DFT results

| crystal | symmetry | case | functional | remark | result |
|---|---|---|---|---|---|
| SiO2 (amorphous, surface OH: 4.1 nm⁻²) | - | band of the Si-O stretch of O bonded to Hf and Si (mixed with the symmetric Hf-O stretch of O bonded to Hf and Si; the higher in wavenumber of 2 such; one mode per cell) at the reacting site after the step O-H* + O-HfI3* → (O)2HfI2* + HI (earlier: HfI4 binds at O-H and loses I as HI), slab model with a cell area of 1.5 nm² | rev-vdW-DF2 | such values missed their lab check in r2SCAN+rVV10; one small patch, and a learned potential made the glass; the product may have lower forms | harmonic normal-mode frequency 1032 1/cm |
| polar orthorhombic hafnium(IV) oxide | No. 29 | nitrogen–magnesium defect pair (N_O–Mg_Hf), charge +3, at a 3-fold site of O, C1 symmetry, local vibrational mode: the highest of 3 | r²SCAN | its lab check passed, but had no case like this | mode frequency (harmonic) 1293 1/cm; localised-mode wavenumber in the harmonic approximation for ¹⁵N rather than ¹⁴N on the defect's N site 1269 1/cm |
| gallium mononitride (GaN) | - | nitrogen–boron defect pair (N_i–B_Ga), charge +3, Cs symmetry, local vibrational mode: the 3rd highest of 13 | PBEsol at r2SCAN's lattice | - | mode frequency (harmonic) 1162 1/cm |
| amorphous InGaZnO4 with 6.9 OH per nm² | - | band of the bend of OH bonded to Al and In (the higher in wavenumber of 2 such; one mode per cell) at the reacting site after the step O-H* + AlMe3 → O-AlMe2* + CH4, 1.2 nm² cell | rev-vdW-DF2 | such values missed their lab check in r2SCAN+rVV10; one small patch, and a learned potential made the glass; the product may have lower forms | harmonic normal-mode frequency 788 1/cm |
| bare (111)-oriented Ir | - | band of the antisymmetric N-C stretch of CH3 bonded to N (mixed with the rock of CH3 bonded to N; the 2nd highest in wavenumber of 3 such; one mode per cell) at the reacting site after the step Ti(NMe2)4 → Ti(NMe2)3* + NMe2*, slab model with a cell area of 1.0 nm² | rev-vdW-DF2 | such values missed their lab check in r2SCAN+rVV10; the product may have lower forms | harmonic normal-mode frequency 1102 1/cm |
| hydroxyl-terminated α-Al2O3(0001) (15.3 μ-OH/nm²) | - | band of the rock of CH3 bonded to N (the 3rd highest in wavenumber of 3 such; 2 modes per cell) at the reacting site before the step O-H* + O-SiMe2(NMe2)* → (O)2SiMe2* + HNMe2 (earlier: SiMe2(NMe2)2 binds at O-H and loses NMe2 as HNMe2), slab model with a cell area of 1.4 nm² | rev-vdW-DF2 | such values missed their lab check in r2SCAN+rVV10 | harmonic vibrational frequency (intensity-weighted average) 1062 1/cm |
| bare Ge(001) slab with the (2×1) reconstruction | - | band of the rock of CH3 bonded to Si (mixed with the wag of SiH2 bonded to C and Ge; 2 modes per cell) at the reacting site after the step SiH3CH3(g) → SiH2CH3* + H* (at the two atoms of one dimer (bare Ge and bare Ge)), slab model with a cell area of 2.6 nm² | GGA-PBEsol | the product may have lower forms | harmonic vibrational frequency (intensity-weighted average) 818 1/cm |
| zinc-blende InP | F-43m | O on P's site next to a vacancy of In, charge -2, C3v symmetry, local vibrational mode: the 2nd highest of 2, in a phonon gap | PBEsol at r2SCAN's lattice | its lab check passed, but had no case like this; the cell may be too small | harmonic wavenumber for a supercell of 64 lattice sites with single-k-point sampling 201 1/cm |
| bare Ru(0001) | - | band of the antisymmetric N-C stretch of CH3 bonded to N (mixed with the rock of CH3 bonded to N; the lower in wavenumber of 2 such; 2 modes per cell) at the reacting site after the step Ta(NMe2)5 → Ta(NMe2)4* + NMe2*, 1.0 nm² cell | r2SCAN+rVV10 | such values missed their lab check in r2SCAN+rVV10; the product may have lower forms | harmonic vibrational frequency (intensity-weighted average) 1027 1/cm; harmonic wavenumber ν̃ of the deuterated analogue (D instead of H) 811 1/cm |
| bare (110)-oriented Mo | - | band of the scissor of CH2 bonded to C and Zn (one mode per cell) at the reacting site after the step ZnEt2 → ZnEt* + Et*, slab model with a cell area of 1.1 nm² | r2SCAN+rVV10 | such values missed their lab check in r2SCAN+rVV10; the product may have lower forms | harmonic normal-mode frequency 1437 1/cm |
| 2H-tungsten(IV) sulfide | - | hydrogen–vacancy defect pair (H_i–Vac_S), 2H polytype, at the measured lattice, charge -1, C3v symmetry, local vibrational mode: the highest of 2 | GGA-PBEsol | the ground state's spin is unsure | mode frequency (harmonic) 1147 1/cm |
| bare (111)-oriented Rh | - | band of the scissor of CH2 bonded to C and Zn (one mode per cell) at the reacting site after the step ZnEt2 → ZnEt* + Et*, slab model with a cell area of 1.0 nm² | r2SCAN+rVV10 | such values missed their lab check in r2SCAN+rVV10; the product may have lower forms | harmonic normal-mode frequency 1436 1/cm |